Calculated properties

When GaSbTe3 [Cc] is calculated with PET-OMAD-S (machine-learned potential), the bulk modulus is 21 GPa. We ran MACE-MPA-0 (machine-learned potential) on C6HfMo3W2 [P3m1, #156] and found that its bulk modulus is 367 GPa.